Calculated properties

Al$_{0.125}$Ga$_{0.875}$As$_{0.875}$P$_{0.125}$/Ga$_{0.8125}$Al$_{0.1875}$As, (110) orientation, at the in-plane lattice constant of GaAs
functional: HSE06 with spin–orbit coupling
conduction band offset E$_c$(second layer) − E$_c$(first layer): 0.019 eV
valence band offset E$_v$(first layer) − E$_v$(second layer): -0.003 eV
calculated band gap of the first layer: 1.518 eV
calculated band gap of the second layer: 1.534 eV

Ga$_{0.6875}$Al$_{0.3125}$N/In$_{0.0625}$Al$_{0.6875}$Ga$_{0.25}$N, (0001) orientation, at the in-plane lattice constant of Al$_{0.75}$Ga$_{0.25}$N
functional: HSE06 with spin–orbit coupling
conduction band offset E$_c$(second layer) − E$_c$(first layer): 0.223 eV
calculated band gap of the first layer: 3.940 eV
calculated band gap of the second layer: 4.289 eV

KNb$_{0.25}$Ta$_{0.75}$O$_3$/Pb$_{0.5}$Ba$_{0.5}$SnO$_3$, (001) orientation, at the in-plane lattice constant of PrScO$_3$
functional: a dielectric-dependent hybrid with spin–orbit coupling
remark: this method failed a lab check: barrier for electrons
conduction band offset E$_c$(second layer) − E$_c$(first layer): -0.173 eV

Ge/Ge$_{0.6875}$Si$_{0.3125}$, (001) orientation, at the in-plane lattice constant of Si$_{0.25}$Ge$_{0.75}$
functional: HSE06 with spin–orbit coupling
conduction band offset E$_c$(second layer) − E$_c$(first layer): -0.102 eV
valence band offset E$_v$(first layer) − E$_v$(second layer): 0.299 eV
calculated band gap of the first layer: 0.704 eV
calculated band gap of the second layer: 0.902 eV

β-Ga1.5In0.5O3/β-In0.5Al0.5GaO3, ($\bar{2}$01) orientation, at the in-plane lattice constant of β-Ga1.5In0.5O3
functional: a dielectric-dependent hybrid with spin–orbit coupling
conduction band offset E$_c$(second layer) − E$_c$(first layer): 0.268 eV
calculated band gap of the first layer: 4.421 eV
calculated band gap of the second layer: 4.595 eV

SrSnO$_3$/KNb$_{0.75}$Ta$_{0.25}$O$_3$, (001) orientation, at the in-plane lattice constant of SrSnO$_3$
functional: a dielectric-dependent hybrid with spin–orbit coupling
remark: this method failed a lab check: barrier for electrons
conduction band offset E$_c$(second layer) − E$_c$(first layer): -0.667 eV

CdTe$_{0.3125}$S$_{0.6875}$/Hg$_{0.125}$Cd$_{0.6875}$Mg$_{0.1875}$Se, (001) orientation, at the in-plane lattice constant of CdS$_{0.125}$Se$_{0.875}$
functional: HSE06 with spin–orbit coupling
conduction band offset E$_c$(second layer) − E$_c$(first layer): -0.151 eV
valence band offset E$_v$(first layer) − E$_v$(second layer): 0.322 eV
calculated band gap of the first layer: 1.306 eV
calculated band gap of the second layer: 1.476 eV

Si$_{0.65625}$Ge$_{0.21875}$Sn$_{0.125}$/Si, (001) orientation, at the in-plane lattice constant of Si$_{0.5}$Ge$_{0.5}$
functional: HSE06 with spin–orbit coupling
conduction band offset E$_c$(second layer) − E$_c$(first layer): -0.348 eV
valence band offset E$_v$(first layer) − E$_v$(second layer): 0.408 eV
calculated band gap of the first layer: 0.732 eV
calculated band gap of the second layer: 0.793 eV

KTa0.25Nb0.75O3/KTaO3 on KTa0.75Nb0.25O3(001)
functional: a dielectric-dependent hybrid with spin–orbit coupling
remark: this method failed a lab check: barrier for electrons
conduction band offset E$_c$(second layer) − E$_c$(first layer): 0.593 eV

InAs0.3125P0.6875/In0.5625Ga0.4375As on InP(001)
functional: HSE06 with spin–orbit coupling
conduction band offset E$_c$(second layer) − E$_c$(first layer): -0.176 eV
valence band offset E$_v$(first layer) − E$_v$(second layer): -0.243 eV
calculated band gap of the first layer: 1.020 eV
calculated band gap of the second layer: 0.601 eV

Si0.03125Ge0.96875/AlAs0.875Sb0.125 on GaAs(110)
functional: HSE06 with spin–orbit coupling
remark: this method failed a lab check: barrier for electrons
conduction band offset E$_c$(second layer) − E$_c$(first layer): -0.063 eV

Ga$_{0.875}$Al$_{0.125}$As/ZnTe$_{0.4375}$S$_{0.5625}$, (110) orientation, at the in-plane lattice constant of GaAs
functional: HSE06 with spin–orbit coupling
remark: this method failed a lab check: barrier for electrons
conduction band offset E$_c$(second layer) − E$_c$(first layer): 0.269 eV

Al$_{0.3125}$In$_{0.6875}$P/Ge, (110) orientation, at the in-plane lattice constant of Ge
functional: HSE06 with spin–orbit coupling
remark: this method failed a lab check: barrier for electrons
conduction band offset E$_c$(second layer) − E$_c$(first layer): -0.226 eV

Ga$_{0.1875}$Al$_{0.8125}$Sb/AlSb, (001) orientation, at the in-plane lattice constant of AlSb
functional: HSE06 with spin–orbit coupling
conduction band offset E$_c$(second layer) − E$_c$(first layer): 0.015 eV
valence band offset E$_v$(first layer) − E$_v$(second layer): 0.097 eV
calculated band gap of the first layer: 1.431 eV
calculated band gap of the second layer: 1.543 eV

In0.6875Al0.125Ga0.1875As/GaSb on GaSb(001)
functional: HSE06 with spin–orbit coupling
conduction band offset E$_c$(second layer) − E$_c$(first layer): 0.713 eV
valence band offset E$_v$(first layer) − E$_v$(second layer): -0.525 eV
calculated band gap of the first layer: 0.401 eV
calculated band gap of the second layer: 0.589 eV

Ge$_{0.4375}$Si$_{0.5625}$/Ge$_{0.03125}$Si$_{0.96875}$, (001) orientation, at the in-plane lattice constant of Si$_{0.5}$Ge$_{0.5}$
functional: HSE06 with spin–orbit coupling
conduction band offset E$_c$(second layer) − E$_c$(first layer): -0.365 eV
valence band offset E$_v$(first layer) − E$_v$(second layer): 0.211 eV
calculated band gap of the first layer: 0.955 eV
calculated band gap of the second layer: 0.801 eV

Ge/In$_{0.125}$Al$_{0.375}$Ga$_{0.5}$As, (110) orientation, at the in-plane lattice constant of Ge
functional: HSE06 with spin–orbit coupling
remark: this method failed a lab check: barrier for electrons
conduction band offset E$_c$(second layer) − E$_c$(first layer): 0.249 eV

β-Ga$_2$O$_3$/β-In$_{0.5}$Al$_{1.5}$O$_3$, ($\bar{2}$01) orientation, at the in-plane lattice constant of β-Ga$_2$O$_3$
functional: a dielectric-dependent hybrid with spin–orbit coupling
conduction band offset E$_c$(second layer) − E$_c$(first layer): 1.009 eV
calculated band gap of the first layer: 5.050 eV
calculated band gap of the second layer: 6.107 eV

ZnSe/Zn$_{0.3125}$Cd$_{0.6875}$S$_{0.75}$Se$_{0.25}$, (001) orientation, at the in-plane lattice constant of ZnSe
functional: HSE06 with spin–orbit coupling
conduction band offset E$_c$(second layer) − E$_c$(first layer): -0.628 eV
valence band offset E$_v$(first layer) − E$_v$(second layer): 0.363 eV
calculated band gap of the first layer: 2.323 eV
calculated band gap of the second layer: 2.059 eV

In$_{0.25}$Al$_{0.5625}$Ga$_{0.1875}$As/AlAs, (001) orientation, at the in-plane lattice constant of GaAs
functional: HSE06 with spin–orbit coupling
conduction band offset E$_c$(second layer) − E$_c$(first layer): -0.165 eV
valence band offset E$_v$(first layer) − E$_v$(second layer): 0.358 eV
calculated band gap of the first layer: 1.779 eV
calculated band gap of the second layer: 1.971 eV

AlSb/ZnTe, (110) orientation, at the in-plane lattice constant of Hg$_{0.25}$Cd$_{0.75}$Se
functional: HSE06 with spin–orbit coupling
remark: this method failed a lab check: barrier for electrons
conduction band offset E$_c$(second layer) − E$_c$(first layer): 0.017 eV

GaSb0.375As0.625/Ga0.6875In0.3125As, (001) orientation, at the in-plane lattice constant of GaSb0.375As0.625
functional: HSE06 with spin–orbit coupling
conduction band offset E$_c$(second layer) − E$_c$(first layer): -0.359 eV
valence band offset E$_v$(first layer) − E$_v$(second layer): 0.311 eV
calculated band gap of the first layer: 0.766 eV
calculated band gap of the second layer: 0.719 eV

In0.0625Al0.9375As0.25P0.75/AlAs on GaAs(110)
functional: HSE06 with spin–orbit coupling
conduction band offset E$_c$(second layer) − E$_c$(first layer): 0.174 eV
valence band offset E$_v$(first layer) − E$_v$(second layer): -0.224 eV
calculated band gap of the first layer: 2.019 eV
calculated band gap of the second layer: 1.969 eV

Ag0.5K0.5TaO3/KNb0.5Ta0.5O3, (001) orientation, at the in-plane lattice constant of Ag0.5K0.5TaO3
functional: a dielectric-dependent hybrid with spin–orbit coupling
remark: this method failed a lab check: barrier for electrons
conduction band offset E$_c$(second layer) − E$_c$(first layer): -0.467 eV

Al0.375Ga0.625As0.1875Sb0.8125/InAs on InAs0.9375P0.0625(001)
functional: HSE06 with spin–orbit coupling
conduction band offset E$_c$(second layer) − E$_c$(first layer): -1.077 eV
valence band offset E$_v$(first layer) − E$_v$(second layer): 0.377 eV
calculated band gap of the first layer: 1.006 eV
calculated band gap of the second layer: 0.306 eV

Mg0.0625Zn0.9375Se/GaSb0.0625As0.9375, (110) orientation, at the in-plane lattice constant of GaSb0.0625As0.9375
functional: HSE06 with spin–orbit coupling
remark: this method failed a lab check: barrier for electrons
conduction band offset E$_c$(second layer) − E$_c$(first layer): -0.116 eV

Al$_{0.1875}$In$_{0.8125}$Sb/Al$_{0.3125}$In$_{0.6875}$Sb, (001) orientation, at the in-plane lattice constant of InAs$_{0.0625}$Sb$_{0.9375}$
functional: HSE06 with spin–orbit coupling
conduction band offset E$_c$(second layer) − E$_c$(first layer): 0.118 eV
valence band offset E$_v$(first layer) − E$_v$(second layer): 0.018 eV
calculated band gap of the first layer: 0.361 eV
calculated band gap of the second layer: 0.497 eV

BiAlO$_3$/YGa$_{0.25}$Al$_{0.75}$O$_3$, (001) orientation, at the in-plane lattice constant of BiAlO$_3$
functional: a dielectric-dependent hybrid with spin–orbit coupling
remark: this method failed a lab check: barrier for electrons
conduction band offset E$_c$(second layer) − E$_c$(first layer): 3.473 eV

Ga0.625Al0.375As/In0.3125Al0.6875P0.8125Sb0.1875, (110) orientation, at the in-plane lattice constant of Ga0.625Al0.375As
functional: HSE06 with spin–orbit coupling
conduction band offset E$_c$(second layer) − E$_c$(first layer): -0.301 eV
valence band offset E$_v$(first layer) − E$_v$(second layer): 0.015 eV
calculated band gap of the first layer: 1.805 eV
calculated band gap of the second layer: 1.519 eV

ZnSe/ZnTe$_{0.5625}$S$_{0.4375}$, (001) orientation, at the in-plane lattice constant of GaAs
functional: HSE06 with spin–orbit coupling
conduction band offset E$_c$(second layer) − E$_c$(first layer): 0.333 eV
valence band offset E$_v$(first layer) − E$_v$(second layer): -0.669 eV
calculated band gap of the first layer: 2.318 eV
calculated band gap of the second layer: 1.982 eV

SrZrO$_3$/Ca$_{0.5}$Sr$_{0.5}$ZrO$_3$, (001) orientation, at the in-plane lattice constant of NdScO$_3$
functional: a dielectric-dependent hybrid with spin–orbit coupling
remark: this method failed a lab check: barrier for electrons
conduction band offset E$_c$(second layer) − E$_c$(first layer): 0.123 eV

LaScO$_3$/Pb$_{0.5}$Sr$_{0.5}$TiO$_3$, (001) orientation, at the in-plane lattice constant of GdScO$_3$
functional: a dielectric-dependent hybrid with spin–orbit coupling
remark: this method failed a lab check: barrier for electrons
conduction band offset E$_c$(second layer) − E$_c$(first layer): -2.715 eV